Calculations on a surface Hf atom (bonded to 5 F and 2 O, and to N of the adsorbate; 1.1 Å below the adsorbate-free surface's top heavy atom) beside intact adsorbed Zr(NMe2)4 on fluorinated monoclinic HfO2(-111) surface (18.3 F/nm²) (coverage 0.76 per nm²) with r2SCAN on r2SCAN+rVV10 geometries (remark: the surface is metastable, as it has a lower form; a bond of the surface opens) yield a Bader charge of Hf (ground state) of 2.72 e and a Bader charge of Hf (with the core hole, counting its charge) of 2.84 e.

With ωB97M(2) with measured sublimation enthalpies and rev-vdW-DF2's formation energy of the solid, we obtain for the reaction 2 Ni(acac)2(g) + 7/2 [AlCl3]2(g) + 13/2 H2(g) → Ni2Al3(s) + 4 Al(acac)Cl2(g) + 13 HCl(g) (acac: acetylacetonate) (remark: the same calculation in ωB97M-V missed its lab check) a reaction enthalpy at 298 K of 5.57 eV.

Calculations on the reaction O-Zr(C5H5)(NMe2)2* + H2O2 → O-Zr(C5H5)(NMe2)(OOH)* + HNMe2 (co-reactant's ligand exchange; following O-H* + ZrCp(NMe2)3 → O-Zr(C5H5)(NMe2)2* + HNMe2; the grafted Zr is bonded to one O of the surface) on (101) surface of α-cristobalite SiO2 with 4.9 Q³ silanols per nm² (1.63 nm² cell) with r2SCAN+rVV10 yield a highest occupied level of the slab (before the step, relative to vacuum) of -5.35 eV, a lowest unoccupied level of the slab (before the step, relative to vacuum) of -1.30 eV, a change in the cell's outward dipole (at the transition state, from the surface before the step) of 0.01 e Å and a Hirshfeld charge of the reacting Zr atom (at the transition state) of 0.99 e.

Calculations on the gas-phase abstraction Ni(EtCp)2 + CH3 → Ni(cyclo[C(CH2CH2)CHCHCHCH])(EtCp) + CH4 with r2SCAN-D4//ωB97X-D3(BJ) (remark: the same calculation in ωB97M-V missed its lab check on transition metals' reaction enthalpies) yield a reaction enthalpy at 298 K of -50.7 kJ/mol.

With r2SCAN+rVV10, we obtain for an O atom (bonded to 2 H, and to Si of the surface) of intact adsorbed H2O on bare β-Si3N4(10-10) (coverage 0.76 per nm²) a bond length O-H of 0.97 Å, a bond length O-Si (to the surface) of 1.87 Å and a height above the adsorbate-free surface's top heavy atom of 2.0 Å.

With HSE06, we obtain for Pt at the Al position in GaAlSb2 [P-4m2] (an ordered alloy) (remark: a charge may not be stable) an emission width at 300 K (electron capture at charge 0) of 0.21 eV.

With HSE06 on r2SCAN geometries, we obtain for an In atom (bonded to 6 O and 1 H; to 6 O without the defect; 2.11 Å from the defect) at an O vacancy with one H 2.2 Å away (charge -1; as H on metal; the missing O was bonded to 2 Ga and 1 Zn; the metals nearest to the vacant site are Ga at 1.6 Å, Ga at 1.6 Å, Zn at 2.1 Å, Ga at 3.2 Å and Zn at 3.4 Å) in amorphous InGaZnO4 (cooled at 3 K/ps) (remark: such values missed their lab check, which had only other elements; a learned potential made the glass; metals trap two of the electrons, and in HSE06 such forms are almost never as stable as charge +1) a quadrupole coupling C_Q of ¹¹⁵In of 122 MHz.

With LC-ωPBE-D3(BJ)/SMD//B3LYP-D4, we obtain for the aqueous oxidation of the Si-Si bond of Si(OH)3-SiH2CH3 (a cluster model of carbon-doped silicon) by H2O2 (3 further explicit waters, etchant at 1 mol/L, multistep oxidation) (remark: this method missed its lab check; the change with temperature is unreliable) a log10 of the Eyring rate per bond in s⁻¹ (80 °C, 1 mol/L of etchant) of -7.5.

Calculations on the transition state of the gas-phase ligand exchange Mo(CH2CHCH2)Cp(CO)2 + BCl3 → MoCpCl(CO)2 + BCl2CH2CHCH2 (singlet path, step 1 of 2) with ωB97X-D3(BJ) yield a B-C distance (bond that the reaction forms) of 1.62 Å and a B-C Mayer bond order (bond that the reaction forms) of 0.99.

With HSE06 on r2SCAN geometries, we obtain for a Zn atom (bonded to 4 O; 3.33 Å from the defect) at an O vacancy (charge +2; the missing O was bonded to 2 In and 2 Zn; nearest metals Zn at 2.2 Å, Zn at 2.2 Å, Ga at 2.7 Å, In at 2.8 Å and In at 2.9 Å) in amorphous In-Ga-Zn oxide (In:Ga:Zn = 1:1:4) (remark: such values missed their lab check; a learned potential made the glass) a quadrupole coupling C_Q of ⁶⁷Zn of 25.4 MHz.

Calculations on the decomposition of surface-bound SiH3CH3 to surface-bound SiH2CH3 and H on Si-terminated MnP-type RhSi(011) (b < a < c) bearing a Rh precoverage of 20.2 per nm² (1.58 nm² cell) with RPBE//rev-vdW-DF2 (remark: the saddle has no imaginary mode on a rigid slab; the saddle is mainly another motion than the bond's breaking; further bonds break past the saddle) yield a reverse activation barrier from the separately adsorbed products of 2.02 eV and an energy of the transition state relative to the gas-phase reactant of -0.44 eV.

Calculations on Pca2₁ HfO2 with 6.25% La on cation sites, compensated by vacancies on 1.56% of O sites (clamped to the polar phase's (111) plane at -2% biaxial strain, in its own lowest orientation, one quasi-random Hf30La2O63 cell) with r2SCAN+rVV10 (remark: not checked against measurements) yield a theoretical band gap (counting any defect levels) of 4.13 eV.

Calculations on the band of the rock of CH3 bonded to N (the 3rd highest in wavenumber of 3 such; 5 modes per cell) at the reacting site after the step Ti(NMe2)4 → Ti(NMe2)3* + NMe2* on bare Ir(111) surface (1.0 nm² cell) with rev-vdW-DF2 (remark: such values missed their lab check in r2SCAN+rVV10; the product may have lower forms) yield a harmonic wavenumber (intensity-weighted mean) of 1041 cm-1.

Calculations on antimony replacing silver at the pure edge (1/2)⟨110⟩ dislocation in silver [Fm-3m] (Burgers vector 1/2⟨110⟩, line along ⟨112⟩, glide plane (111), one defect per 9.9 Å of line) with PBEsol yield a distance from Sb to its nearest atom (in the bulk) of 2.91 Å and a Löwdin charge of Sb (in the bulk) of -0.72 e.

Calculations on tetragonal WSi2(110)/TiN(111) CSL heterointerface (N-terminated TiN) with interstitial B (one solute atom per 0.71 nm², matched at 4:9 surface cells, rotated by 0.2°, TiN strained by 1.2% and 0.4%) with RPBE (remark: not checked against measurements; an idealized interface, with no sites tried inside the TiN) yield a segregation energy from an interstitial site in bulk WSi2 (negative if bound) (most stable site) of -2.48 eV.

With ωB97M-V//ωB97X-D3(BJ), we obtain for the gas-phase protolysis Ir(EtCp)(CO)2 + HCOOH → Ir(HCOO)(CO)2 + EtCpH (EtCpH: 1-ethylcyclopentadiene) (remark: this method missed its lab check on activation energies; part of the path wasn't followed, so the barrier may be higher) an activation enthalpy at 298 K (from separated reactants, singlet path) of 98.2 kJ/mol.

With TASK, we obtain for a missing Si atom near the interface of pseudomorphic Si on Si0.75Ge0.25(001) (7.6 Å into the Si0.75Ge0.25 from interface 1, at a site bonded to 1 Ge + 3 Si) (remark: one site in one model; a broken-symmetry spin state; the same calculation in HSE06 missed its lab check) a transition level above valence band of Si0.75Ge0.25 (0/-1) of 0.41 eV.

Calculations on the surface reaction SiH3N(CH3)2* → SiH2N(CH3)2* + H* over IrSi(011), Si-terminated, axes b < a < c, with a preadsorbed F density of 5.1 per nm² (1.57 nm² cell) with harmonic transition-state theory on optB88-vdW//rev-vdW-DF2 (remark: the same calculation in rev-vdW-DF2 missed its lab check on clean surfaces' barriers; it may split as it lands; only an estimate, as no saddle converged; may be too fast, as any rise to the separated fragments isn't counted) yield a log10 of the forward rate constant in s⁻¹ (200 °C) of 10.2, a log10 of the forward rate constant in s⁻¹ (300 °C) of 10.6 and a log10 of the forward rate constant in s⁻¹ (400 °C) of 10.9.

With r2SCAN on r2SCAN+rVV10 geometries, we obtain for an N atom (bonded to H, C and Si, and to Cu of the surface) of intact adsorbed SiH2(NHtBu)2 on pristine Cu(111) (coverage 0.67 per nm²) a Bader charge of N (ground state) of -1.50 e, a Bader charge of N (with the core hole, counting its charge) of -1.38 e and an adsorbate's gain of Bader electrons with the core hole (which overstates the charge transfer) of 0.59.

With r2SCAN, we obtain for decohesion at a (0001) layer of vanadium atoms substituting for ruthenium in ruthenium [P6_3/mmc] (3.95 V per nm² or 1 per 4 primitive cells of the plane, neutral cell, cut between atomic planes 2.13 Å apart) (remark: not checked against measurements; r2SCAN probably overstates the clean faces' magnetism) a change in the rigid work of separation per V atom (from the pure crystal's) of 0.09 eV, a peak traction (in rigid separation) of 39.7 GPa and a relative change in the peak traction (from the pure crystal's) of 0.3 %.

Calculations on the gas-phase ligand exchange MgCp2 + AlH3 → MgHCp + AlH2Cp with collision-limit rate theory on ωB97M-V//ωB97X-D3(BJ) (remark: not checked against measurements; no saddle was found, and the real rate may be far lower) yield a log10 of an upper bound on the rate constant in cm³ molecule⁻¹ s⁻¹ (100 °C, high-pressure limit) of -14.9, a log10 of an upper bound on the rate constant in cm³ molecule⁻¹ s⁻¹ (200 °C, high-pressure limit) of -13.3, a log10 of an upper bound on the rate constant in cm³ molecule⁻¹ s⁻¹ (300 °C, high-pressure limit) of -12.2 and a log10 of an upper bound on the rate constant in cm³ molecule⁻¹ s⁻¹ (400 °C, high-pressure limit) of -11.5.

With r2SCAN+rVV10//rev-vdW-DF2, we obtain for the reaction Co(iPr-amd)2* → Co(CH3CH(CH3)NC(CH3)NC(CH3)CH3)(iPr-amd)* + H* on Co/Si-terminated CoSi(100) precovered with 3.8 I per nm² (1.56 nm² cell, iPr-amd: N,N'-diisopropylacetamidinate) (remark: the same calculation in rev-vdW-DF2 missed its lab check on clean surfaces' barriers; the energy of spin polarization is rev-vdW-DF2's; the program warned about an electronic state; the search may have missed a lower arrangement of the layer; the slab's lower magnetic state isn't used; may be off by tenths of an eV, from the treatment of spin; may be bound too weakly, as this method favours another spin) an activation barrier from the adsorbed reactant of 0.64 eV.

With PBEsol on HSE06 geometries, we obtain for the Sr-Sc pair (Sr_Hf–Sc_Hf) in HZO [Pc] (polar orthorhombic phase, Hf and Zr in alternate (001) planes, charge 0, spin 1/2, about C1 symmetry, nucleus: Zr with 7 O at 2.01 to 2.29 Å, 4.04 Å from the atom with the most spin) (remark: a lower, rearranged state exists) a quadrupole coupling eQVzz/h of ⁹¹Zr of 24.3 MHz and a net spin on the atom (in its Voronoi cell) of 0.010 electrons.

With r2SCAN, we obtain for an O atom (bonded to 2 Ga and 1 Zn; 3.92 Å from the defect) at interstitial H (charge -1; as H on metal; nearest metals Ga at 1.7 Å, Ga at 1.9 Å, Ga at 2.7 Å, Ga at 3.3 Å and Ga at 3.4 Å) in amorphous Ga-Zn oxide (Ga:Zn = 5:1) (remark: not checked against measurements; a learned potential made the glass; usually not the lowest form at this charge; without the cell's charged background, about 0.2 eV higher per unit of positive charge; with the core hole its sign may differ) an initial-state O 1s binding-energy shift (relative to its element's mean in the defect-free film) of -0.08 eV and an initial-state O 1s binding-energy shift (relative to the same atom without the defect) of -0.26 eV.

With r2SCAN, we obtain for an O atom (bonded to 1 Ga and 3 Zn; 2.31 Å from the defect) at an O vacancy (charge +2; the missing O was bonded to 2 Ga and 1 Zn; nearest metals Ga at 2.1 Å, Zn at 2.1 Å, Ga at 2.5 Å, Zn at 2.8 Å and Ga at 3.1 Å) in amorphous Ga-Zn mixed oxide with a molar Ga-to-Zn ratio of 2:1 (remark: not checked against measurements; a learned potential made the glass; includes a lasting rearrangement of the glass; without the cell's charged background, about 0.2 eV higher per unit of positive charge; with the core hole its sign may differ) an initial-state O 1s binding-energy shift (relative to its element's mean in the defect-free film) of 0.52 eV and an initial-state O 1s binding-energy shift (relative to the same atom without the defect) of 0.45 eV.

With rev-vdW-DF2 + harmonic transition-state theory, we obtain for indiffusion of atomic boron at the silicon/titanium-terminated TiSi(210) surface (axes b < c < a, 1.0 B atoms/nm², from its most stable site up to 2.15 Å deep to that 2.15 to 4.3 Å deep) (remark: not checked against measurements; run without spin, though it may be magnetic; a host atom moved far off its site) a log10 of the rate constant in s⁻¹ (200 °C) of -18.0, a log10 of the rate constant in s⁻¹ (300 °C) of -12.7 and a log10 of the rate constant in s⁻¹ (400 °C) of -8.9.

Calculations on a neutral In atom on Si's site in H-covered Si(001)-2×1, strained by −3.0% in its plane (2.22 nm² cell) with r2SCAN+rVV10 (remark: its k-points omit Γ, so the gap may be too wide) yield a highest occupied level of the slab (with In in the third atomic layer (between the dimer rows), relative to vacuum) of -4.84 eV, a lowest unoccupied level of the slab (with In in the third atomic layer (between the dimer rows), relative to vacuum) of -4.62 eV, a highest occupied level of the slab (with In in the third atomic layer (under a dimer row), relative to vacuum) of -4.90 eV and a lowest unoccupied level of the slab (with In in the third atomic layer (under a dimer row), relative to vacuum) of -4.68 eV.

Calculations on the aqueous equilibrium [Pt(OH)4(H2O)2] + C3H4N2 ⇌ [Pt(C3H4N2)(OH)4(H2O)] + H2O (ligand, in any protonation state: pyrazole) with ωB97M-V/SMD//B3LYP-D4 with no outer waters (remark: not checked against measurements, and ωB97M-V/SMD's mean absolute error on binding constants is 9.3 log units) yield a log10 of the equilibrium constant at 25 °C of 9.6 and a standard Gibbs energy of reaction at 25 °C of -54.8 kJ/mol.

With PBEsol, we obtain for wurtzite ZnO with Mn on 4.17% of the cation sites (stress-free, one quasi-random Zn46Mn2O48 cell, lowest unconstrained path found for polarization reversal in 48 formula units) (remark: not checked against measurements) a switching barrier of 57.1 meV per formula unit.

With DD-PBE0 on HSE06 geometries, we obtain for Au on Si's site next to In on Si's site in diamond cubic Si [Fd-3m] (charge 0, spin 1, about C3v symmetry) (remark: the ground state is unsure) a net spin on all the Au atoms of 0.28 electrons, a net spin on all the In atoms of 0.02 electrons and a net spin on all the Si atoms of 1.70 electrons.

Calculations on an O atom (bonded to 3 Ga; 3.68 Å from the defect) at interstitial H (charge +1; as a hydroxyl; nearest metals Zn at 2.4 Å, Ga at 2.6 Å, In at 2.7 Å, Ga at 2.9 Å and Ga at 3.3 Å) in a-InGaZnO (In:Ga:Zn = 1:4:1) with r2SCAN (remark: not checked against measurements; a learned potential made the glass; without the cell's charged background, about 0.2 eV higher per unit of positive charge; with the core hole its sign may differ) yield an initial-state O 1s binding-energy shift (relative to its element's mean in the defect-free film) of -0.05 eV and an initial-state O 1s binding-energy shift (relative to the same atom without the defect) of -0.02 eV.

Calculations on the reaction MoO2Cl2* + Al* → MoO2Cl* + AlCl* on Mo(110) precovered with 14.3 Al per nm² (1.12 nm² cell) with r2SCAN+rVV10//rev-vdW-DF2 (remark: the same calculation in rev-vdW-DF2 missed its lab check on clean surfaces' barriers; the barrier may be too low, as DFT didn't follow the whole path; the clean surface was searched harder than the layer) yield an energy of the transition state less that on the clean surface, both relative to the gas of 1.61 eV.